Calculated properties

| formula | symmetry | theory | result | lab value |
|---|---|---|---|---|
| Cs2Ca2Be3F12 | P213 | r²SCAN | bulk modulus 30 GPa | - |
| Cu5In | Cmmm | r²SCAN | wavelength (dip in reflectance) 460 nm; reflectance (dip in reflectance) 47 % | - |
| cadmium telluride CdTe | P6_3/m, no. 176 | r²SCAN+rVV10 | formation energy -0.38 eV/atom | CdTe (ZnS type, F-43m): formation enthalpy = -24.33 kcal/mol (298 K) |
| strontium manganese tantalum oxide Sr3Mn2TaO9 | P-3m1, no. 164 | HSE | calculated band gap 1.69 eV | - |
| Li2GeBr4 | Fdd2 | r²SCAN+rVV10 | energy above hull 26 meV/atom; cohesive energy 3.10 eV/atom; density 3.86 g/cm³ | - |
| CuTe2Se2 | C2/c, no. 15 | r²SCAN+rVV10 | states at the Fermi level 0.38 per eV per atom | - |
| Rb3(CO3)F | R-3c, no. 167 | HSE | calculated band gap 5.39 eV | - |
| SbTeSe3 | P2_1/m, no. 11 | r²SCAN+rVV10 | reflectance (450 nm) 43 %; reflectance (550 nm) 41 %; reflectance (633 nm) 48 %; reflectance (650 nm) 49 % | - |
| MnPt | P4/mmm | r²SCAN | colour CIELAB (L*) 85; colour CIELAB (a*) -1; colour CIELAB (b*) 1; colour CIELAB (C*) 2 | - |
| barium cobalt nitride Ba3CoN3 | P6_3/m, no. 176 | HSE | calculated least direct gap 0.39 eV | - |
| cascandite (CaScSi3O8(OH)) | - | r²SCAN | elastic constant (C11) 195 GPa; elastic constant (C12) 42.9 GPa; elastic constant (C13) 35.7 GPa; elastic constant (C22) 237 GPa; elastic constant (C23) 48.5 GPa; elastic constant (C33) 138 GPa | - |
| Fe2Ga | P63/mmc | r²SCAN | field gradient Vzz (Ga) 1.93 ×10²¹ V/m²; field gradient's asymmetry (Ga) 0.00; quadrupole coupling size (Ga) 7.98 MHz; highest NQR line (Ga) 3.99 MHz | - |
| nickel platinum silicide Ni3PtSi4 | Pmm2, no. 25 | r²SCAN | interband ε2 (0.5 eV) 20; interband ε2 (0.75 eV) 28; interband ε2 (1 eV) 24; interband ε2 (1.25 eV) 22; interband ε2 (1.5 eV) 22; interband ε2 (2 eV) 23 | - |
| Ce2Pt2Cd | P4/mbm | r²SCAN | volume 23.6 Å³/atom | - |
| magnesium gallium selenide MgGa2Se4 | I-4, no. 82 | r²SCAN+rVV10 | distance to the next valence band 0.00 eV | - |
| Ti4MnAl3 | P4/mmm | r²SCAN | nearest neighbours (Ti–Mn) 2.53 Å; nearest neighbours (Ti–Al) 2.78 Å | - |